Calculated properties

Crystal  Space group  System  Method  Remark  Result
cubic diamond (C)  -  gallium substitutional, -1 charge state, 1 × 10²⁰ defects per cm³, excluding phonon scattering by free carriers  HSE06 (partly with r2SCAN force constants) + T-matrix and Boltzmann transport  the same calculation in r2SCAN missed its lab check on dopants that give free carriers  mean phonon-defect scattering rate from the mass change alone (4 THz) 1.3 ns⁻¹; mean phonon-defect scattering rate from the mass change alone (6 THz) 10 ns⁻¹; mean phonon-defect scattering rate from the mass change alone (8 THz) 87 ns⁻¹; mean phonon-defect scattering rate from the mass change alone (12 THz) 280 ns⁻¹; mean phonon-defect scattering rate from the mass change alone (16 THz) 80 ns⁻¹; mean phonon-defect scattering rate from the mass change alone (24 THz) 74 ns⁻¹
BN  No. 216  arsenic atom occupying a nitrogen lattice site, charge state 0, 1×10²⁰ defects per cm³  r2SCAN + T-matrix and Boltzmann transport  this method missed its lab check  mean phonon-defect scattering rate from the mass change alone (3 THz) 0.65 ns⁻¹; mean phonon-defect scattering rate from the mass change alone (4 THz) 2.5 ns⁻¹; mean phonon-defect scattering rate from the mass change alone (6 THz) 26 ns⁻¹; mean phonon-defect scattering rate from the mass change alone (8 THz) 280 ns⁻¹; mean phonon-defect scattering rate from the mass change alone (12 THz) 140 ns⁻¹; mean phonon-defect scattering rate from the mass change alone (16 THz) 71 ns⁻¹
zinc-blende AlAs  F-43m  C on Al's site, charge -1, no free-carrier scattering, 1e20 defects/cm³  r2SCAN + T-matrix and Boltzmann transport  this method missed its lab check on dopants that give free carriers  mean phonon-defect scattering rate from the mass change alone (0.5 THz) 0.00062 ns⁻¹; mean phonon-defect scattering rate from the mass change alone (1 THz) 0.011 ns⁻¹; mean phonon-defect scattering rate from the mass change alone (1.5 THz) 0.062 ns⁻¹; mean phonon-defect scattering rate from the mass change alone (2 THz) 0.26 ns⁻¹; mean phonon-defect scattering rate from the mass change alone (3 THz) 2.6 ns⁻¹; mean phonon-defect scattering rate from the mass change alone (4 THz) 3.7 ns⁻¹
α-Al2O3  No. 167  hafnium atom occupying an aluminum lattice site, uncharged, spin moment 1 μB per defect, 1e20 defects per cm³  PBEsol (partly with r2SCAN force constants) + T-matrix and Boltzmann transport  the same calculation in r2SCAN missed its lab check; leaves out scattering by the defect's spin or reorientation; the force constants are rough; sensitive to a small gap between the defect's levels  mean phonon-defect scattering rate from the mass change alone (2 THz) 4.6 ns⁻¹; mean phonon-defect scattering rate from the mass change alone (3 THz) 77 ns⁻¹; mean phonon-defect scattering rate from the mass change alone (4 THz) 510 ns⁻¹; mean phonon-defect scattering rate from the mass change alone (6 THz) 78 ns⁻¹; mean phonon-defect scattering rate from the mass change alone (8 THz) 67 ns⁻¹; mean phonon-defect scattering rate from the mass change alone (12 THz) 39 ns⁻¹
wurtzite ZnO  P63mc  Mo on Zn's site, charge +4, no free-carrier scattering, 1e20 defects/cm³  PBEsol (partly with r2SCAN force constants) + T-matrix and Boltzmann transport  the same calculation in r2SCAN missed its lab check on dopants that give free carriers; the change in the bonds probably reaches beyond the atoms calculated; the longest shear waves are probably too slow; rough, as a distortion around the defect is nearly unstable  mean phonon-defect scattering rate from the mass change alone (0.5 THz) 0.0028 ns⁻¹; mean phonon-defect scattering rate from the mass change alone (1 THz) 0.047 ns⁻¹
zinc-blende InP  -  beryllium atom occupying an indium lattice site, -1 charge state, 1 × 10²⁰ defects per cm³, excluding phonon scattering by free carriers  r2SCAN + T-matrix and Boltzmann transport  this method missed its lab check on dopants that give free carriers  mean phonon-defect scattering rate from the mass change alone (0.5 THz) 0.041 ns⁻¹; mean phonon-defect scattering rate from the mass change alone (1 THz) 0.71 ns⁻¹; mean phonon-defect scattering rate from the mass change alone (1.5 THz) 4.3 ns⁻¹; mean phonon-defect scattering rate from the mass change alone (2 THz) 18 ns⁻¹; mean phonon-defect scattering rate from the mass change alone (3 THz) 95 ns⁻¹
B1 MgO  -  germanium atom occupying a magnesium lattice site, +2 charge state, 1 × 10²⁰ defects per cm³, excluding phonon scattering by free carriers  r2SCAN + T-matrix and Boltzmann transport  this method missed its lab check on dopants that give free carriers  mean phonon-defect scattering rate from the mass change alone (2 THz) 0.45 ns⁻¹; mean phonon-defect scattering rate from the mass change alone (3 THz) 3.5 ns⁻¹; mean phonon-defect scattering rate from the mass change alone (4 THz) 24 ns⁻¹; mean phonon-defect scattering rate from the mass change alone (6 THz) 170 ns⁻¹; mean phonon-defect scattering rate from the mass change alone (8 THz) 35 ns⁻¹; mean phonon-defect scattering rate from the mass change alone (12 THz) 19 ns⁻¹
4H-SiC  P63mc  Zr on C's site, 4H polytype, quasi-cubic (k) C site, charge +1, 1 unpaired electron, Zr relaxed off the site, no free-carrier scattering, 1e20 defects/cm³  r2SCAN + T-matrix and Boltzmann transport  this method missed its lab check on dopants that give free carriers; leaves out scattering by the defect's spin or reorientation  mean phonon-defect scattering rate from the mass change alone (2 THz) 0.69 ns⁻¹; mean phonon-defect scattering rate from the mass change alone (3 THz) 4.8 ns⁻¹; mean phonon-defect scattering rate from the mass change alone (4 THz) 26 ns⁻¹; mean phonon-defect scattering rate from the mass change alone (6 THz) 350 ns⁻¹; mean phonon-defect scattering rate from the mass change alone (8 THz) 98 ns⁻¹; mean phonon-defect scattering rate from the mass change alone (12 THz) 71 ns⁻¹
rutile SnO2  P42/mnm  F on O's site, charge +1, no free-carrier scattering, 1e20 defects/cm³  PBEsol (partly with r2SCAN force constants) + T-matrix and Boltzmann transport  the same calculation in r2SCAN missed its lab check on dopants that give free carriers  mean phonon-defect scattering rate from the mass change alone (1.5 THz) 0.00053 ns⁻¹; mean phonon-defect scattering rate from the mass change alone (2 THz) 0.0016 ns⁻¹; mean phonon-defect scattering rate from the mass change alone (3 THz) 0.013 ns⁻¹; mean phonon-defect scattering rate from the mass change alone (4 THz) 0.090 ns⁻¹; mean phonon-defect scattering rate from the mass change alone (6 THz) 3.7 ns⁻¹; mean phonon-defect scattering rate from the mass change alone (8 THz) 1.6 ns⁻¹
monoclinic HfO2  No. 14  phosphorus atom occupying an oxygen lattice site, O_3c site, defect charge +5, P relaxed to an interstitial-like position next to the vacated site, n_def = 1×10²⁰ cm⁻³, without scattering by free carriers  PBEsol (partly with r2SCAN force constants) + T-matrix and Boltzmann transport  the same calculation in r2SCAN missed its lab check on dopants that give free carriers; the host's anharmonic force constants fit less well than usual  mean phonon-defect scattering rate from the mass change alone (1.5 THz) 0.0098 ns⁻¹; mean phonon-defect scattering rate from the mass change alone (2 THz) 0.031 ns⁻¹; mean phonon-defect scattering rate from the mass change alone (3 THz) 0.27 ns⁻¹; mean phonon-defect scattering rate from the mass change alone (4 THz) 2.7 ns⁻¹; mean phonon-defect scattering rate from the mass change alone (6 THz) 15 ns⁻¹; mean phonon-defect scattering rate from the mass change alone (8 THz) 28 ns⁻¹
zinc-blende AlP  -  germanium atom occupying an aluminum lattice site, +1 charge state, 1 × 10²⁰ defects per cm³, excluding phonon scattering by free carriers  r2SCAN + T-matrix and Boltzmann transport  this method missed its lab check on dopants that give free carriers  mean phonon-defect scattering rate from the mass change alone (1 THz) 0.11 ns⁻¹; mean phonon-defect scattering rate from the mass change alone (1.5 THz) 0.69 ns⁻¹; mean phonon-defect scattering rate from the mass change alone (2 THz) 3.2 ns⁻¹; mean phonon-defect scattering rate from the mass change alone (3 THz) 67 ns⁻¹; mean phonon-defect scattering rate from the mass change alone (4 THz) 71 ns⁻¹; mean phonon-defect scattering rate from the mass change alone (6 THz) 39 ns⁻¹
wurtzite GaN  -  phosphorus atom occupying a gallium lattice site, +2 charge state, 1 × 10²⁰ defects per cm³, excluding phonon scattering by free carriers  PBEsol (partly with r2SCAN force constants) + T-matrix and Boltzmann transport  the same calculation in r2SCAN missed its lab check on dopants that give free carriers  mean phonon-defect scattering rate from the mass change alone (1 THz) 0.015 ns⁻¹; mean phonon-defect scattering rate from the mass change alone (1.5 THz) 0.073 ns⁻¹; mean phonon-defect scattering rate from the mass change alone (2 THz) 0.23 ns⁻¹; mean phonon-defect scattering rate from the mass change alone (3 THz) 1.2 ns⁻¹; mean phonon-defect scattering rate from the mass change alone (4 THz) 4.7 ns⁻¹; mean phonon-defect scattering rate from the mass change alone (6 THz) 34 ns⁻¹
β-Si3N4  P63/m  Be on Si's site, charge -2, no free-carrier scattering, 1e20 defects/cm³  PBEsol (partly with r2SCAN force constants) + T-matrix and Boltzmann transport  the same calculation in r2SCAN missed its lab check on dopants that give free carriers; the change in the bonds probably reaches beyond the atoms calculated; this method makes the pure crystal's conductivity far too high  mean phonon-defect scattering rate from the mass change alone (2 THz) 0.068 ns⁻¹; mean phonon-defect scattering rate from the mass change alone (3 THz) 0.40 ns⁻¹; mean phonon-defect scattering rate from the mass change alone (4 THz) 0.92 ns⁻¹; mean phonon-defect scattering rate from the mass change alone (6 THz) 5.4 ns⁻¹; mean phonon-defect scattering rate from the mass change alone (8 THz) 18 ns⁻¹; mean phonon-defect scattering rate from the mass change alone (12 THz) 29 ns⁻¹
ZnInGaO4  R3m  Ge on Ga's site, ordered model, charge +1, no free-carrier scattering, 1e20 defects/cm³  PBEsol (partly with r2SCAN force constants) + T-matrix and Boltzmann transport  the same calculation in r2SCAN missed its lab check on dopants that give free carriers; the real, disordered material conducts heat much less well  mean phonon-defect scattering rate from the mass change alone (0.5 THz) 1.1e-05 ns⁻¹; mean phonon-defect scattering rate from the mass change alone (1 THz) 0.00017 ns⁻¹; mean phonon-defect scattering rate from the mass change alone (1.5 THz) 0.00091 ns⁻¹; mean phonon-defect scattering rate from the mass change alone (2 THz) 0.0028 ns⁻¹; mean phonon-defect scattering rate from the mass change alone (3 THz) 0.0071 ns⁻¹; mean phonon-defect scattering rate from the mass change alone (4 THz) 0.059 ns⁻¹
cubic BAs  No. 216  chromium atom occupying a boron lattice site, q = +1, S = 2/2, without phonon–carrier scattering, n_def = 1×10²⁰ cm⁻³  PBEsol (partly with r2SCAN force constants) + T-matrix and Boltzmann transport  the same calculation in r2SCAN missed its lab check on dopants that give free carriers; leaves out scattering by the defect's spin or reorientation; from a small supercell, whose images affect the defect strongly  mean phonon-defect scattering rate from the mass change alone (1.5 THz) 0.083 ns⁻¹; mean phonon-defect scattering rate from the mass change alone (2 THz) 0.30 ns⁻¹; mean phonon-defect scattering rate from the mass change alone (3 THz) 2.4 ns⁻¹; mean phonon-defect scattering rate from the mass change alone (4 THz) 16 ns⁻¹; mean phonon-defect scattering rate from the mass change alone (6 THz) 11 ns⁻¹; mean phonon-defect scattering rate from the mass change alone (8 THz) 4.4 ns⁻¹
zinc-blende InAs  -  tellurium atom occupying an arsenic lattice site, +1 charge state, 1 × 10²⁰ defects per cm³, excluding phonon scattering by free carriers  HSE06 (partly with r2SCAN force constants) + T-matrix and Boltzmann transport  the same calculation in r2SCAN missed its lab check on dopants that give free carriers  mean phonon-defect scattering rate from the mass change alone (0.5 THz) 0.012 ns⁻¹; mean phonon-defect scattering rate from the mass change alone (1 THz) 0.35 ns⁻¹; mean phonon-defect scattering rate from the mass change alone (1.5 THz) 5.5 ns⁻¹; mean phonon-defect scattering rate from the mass change alone (2 THz) 3.1 ns⁻¹
zinc-blende Ge0.5Si0.5  -  bismuth atom occupying a germanium lattice site, ordered host, 1×10²⁰ defects per cm³ in charge state +1, excluding free-carrier scattering  r2SCAN + T-matrix and Boltzmann transport  this method missed its lab check on dopants that give free carriers; the real, disordered material conducts heat much less well  mean phonon-defect scattering rate from the mass change alone (0.5 THz) 0.037 ns⁻¹; mean phonon-defect scattering rate from the mass change alone (1 THz) 0.80 ns⁻¹; mean phonon-defect scattering rate from the mass change alone (1.5 THz) 8.2 ns⁻¹; mean phonon-defect scattering rate from the mass change alone (2 THz) 120 ns⁻¹; mean phonon-defect scattering rate from the mass change alone (3 THz) 56 ns⁻¹; mean phonon-defect scattering rate from the mass change alone (4 THz) 40 ns⁻¹
diamond-cubic Ge  No. 227  ruthenium substitutional, charge state 0, 1×10²⁰ defects per cm³  HSE06 (partly with r2SCAN force constants) + T-matrix and Boltzmann transport  the same calculation in r2SCAN missed its lab check; from a small supercell, whose images affect the defect strongly  mean phonon-defect scattering rate from the mass change alone (0.5 THz) 0.0016 ns⁻¹; mean phonon-defect scattering rate from the mass change alone (1 THz) 0.031 ns⁻¹; mean phonon-defect scattering rate from the mass change alone (1.5 THz) 0.24 ns⁻¹; mean phonon-defect scattering rate from the mass change alone (2 THz) 2.4 ns⁻¹; mean phonon-defect scattering rate from the mass change alone (3 THz) 3.9 ns⁻¹; mean phonon-defect scattering rate from the mass change alone (4 THz) 1.7 ns⁻¹
c-Si  -  selenium substitutional, q = +1, 1 unpaired spin, defect density 1e20 cm⁻³, without phonon-carrier scattering  PBEsol (partly with r2SCAN force constants) + T-matrix and Boltzmann transport  the same calculation in r2SCAN missed its lab check on dopants that give free carriers; leaves out scattering by the defect's spin or reorientation; from a small supercell, whose images affect the defect strongly  mean phonon-defect scattering rate from the mass change alone (1 THz) 0.12 ns⁻¹; mean phonon-defect scattering rate from the mass change alone (1.5 THz) 0.77 ns⁻¹; mean phonon-defect scattering rate from the mass change alone (2 THz) 3.8 ns⁻¹; mean phonon-defect scattering rate from the mass change alone (3 THz) 100 ns⁻¹; mean phonon-defect scattering rate from the mass change alone (4 THz) 53 ns⁻¹; mean phonon-defect scattering rate from the mass change alone (6 THz) 36 ns⁻¹
β-Ga2O3  -  indium atom occupying a gallium lattice site, octahedral Ga site, neutral charge state, defect concentration 1 × 10²⁰ cm⁻³  r2SCAN + T-matrix and Boltzmann transport  this method missed its lab check; the longest shear waves are probably too slow  mean phonon-defect scattering rate from the mass change alone (1 THz) 0.036 ns⁻¹
zinc-blende GaAs  F-43m  O on As's site, charge -1, O relaxed off the site, no free-carrier scattering, 1e20 defects/cm³  HSE06 (partly with r2SCAN force constants) + T-matrix and Boltzmann transport  the same calculation in r2SCAN missed its lab check on dopants that give free carriers; from a small supercell, whose images affect the defect strongly  mean phonon-defect scattering rate from the mass change alone (0.5 THz) 0.0072 ns⁻¹; mean phonon-defect scattering rate from the mass change alone (1 THz) 0.12 ns⁻¹; mean phonon-defect scattering rate from the mass change alone (1.5 THz) 0.70 ns⁻¹; mean phonon-defect scattering rate from the mass change alone (2 THz) 3.6 ns⁻¹; mean phonon-defect scattering rate from the mass change alone (3 THz) 20 ns⁻¹; mean phonon-defect scattering rate from the mass change alone (4 THz) 6.6 ns⁻¹
zinc-blende GaP  -  copper atom occupying a gallium lattice site, -2 charge state, 1 × 10²⁰ defects per cm³, excluding phonon scattering by free carriers  HSE06 (partly with r2SCAN force constants) + T-matrix and Boltzmann transport  the same calculation in r2SCAN missed its lab check on dopants that give free carriers; the change in the bonds probably reaches beyond the atoms calculated  mean phonon-defect scattering rate from the mass change alone (0.5 THz) 7e-05 ns⁻¹; mean phonon-defect scattering rate from the mass change alone (1 THz) 0.0012 ns⁻¹; mean phonon-defect scattering rate from the mass change alone (1.5 THz) 0.0078 ns⁻¹; mean phonon-defect scattering rate from the mass change alone (2 THz) 0.036 ns⁻¹; mean phonon-defect scattering rate from the mass change alone (3 THz) 0.60 ns⁻¹
bixbyite In2O3  -  phosphorus atom occupying an oxygen lattice site, q = +5, P relaxed off-site to a vacancy–interstitial-like geometry, no electron–phonon scattering, defect density 1e20 cm⁻³  r2SCAN + T-matrix and Boltzmann transport  this method missed its lab check on dopants that give free carriers; rough, as an atom is too loosely held to be harmonic  mean phonon-defect scattering rate from the mass change alone (0.5 THz) 0.00026 ns⁻¹; mean phonon-defect scattering rate from the mass change alone (1 THz) 0.0041 ns⁻¹; mean phonon-defect scattering rate from the mass change alone (1.5 THz) 0.020 ns⁻¹; mean phonon-defect scattering rate from the mass change alone (2 THz) 0.065 ns⁻¹; mean phonon-defect scattering rate from the mass change alone (3 THz) 0.24 ns⁻¹; mean phonon-defect scattering rate from the mass change alone (4 THz) 0.32 ns⁻¹